First-principles data

compound	space group	case	functional	remark	result
α-quartz GeO2	P3121	Mn on Ge's site	hybrid DFT (HSE06)	this method missed its lab check on levels	free-to-bound emission linewidth at 300 K (hole capture in charge state -1) 0.77 eV
amorphous In-Ga-Zn oxide (In:Ga:Zn = 10:1:1)	-	In atom (bonded to 5 O at 2.11 to 2.18 Å), defect-free, quenched sample 7	DFT (r2SCAN)	such values missed their lab check, which had only other elements; a learned potential made the glass	¹¹⁵In nuclear quadrupole coupling constant (C_Q) 207 MHz; quadrupolar asymmetry parameter ηQ 0.77
gaseous GeH3(tBu)	-	name: (tert-butyl)germane	G0W0@ωB97X-D3(BJ)//ωB97X-D3(BJ)	-	EB of occupied level 7 (numbered from the HOMO, degenerate levels grouped) 15.3 eV; EB of occupied level 8 (numbered from the HOMO, degenerate levels grouped) 17.4 eV; EB of occupied level 9 (numbered from the HOMO, degenerate levels grouped) 19.1 eV
amorphous 1:1:2 indium-gallium-zinc oxide	-	O atom (bonded to 2 In, 1 Ga and 1 Zn; 2.49 Å from the defect) at an O vacancy holding two H (charge 0; as two H on metals; the missing O was bonded to 1 In, 1 Ga and 2 Zn; nearest metals In at 2.1 Å, Zn at 2.1 Å, Zn at 2.1 Å, Ga at 2.5 Å and Zn at 3.4 Å)	DFT (r2SCAN)	not checked against measurements; a learned potential made the glass; with the core hole its sign may differ	O 1s BE shift (initial state only) vs. mean O BE of the defect-free film 0.43 eV; defect-induced initial-state shift in the O 1s binding energy of the same atom 0.28 eV